formula; method; interfacial work of separation [J/m^2]; minimum distance across the interface d_min [angstrom]; interfacial dipole [eV]
LaCuO₂(011̄2) on KCuO₂(010); r²SCAN+rVV10; 0.380; 2.62; 2.29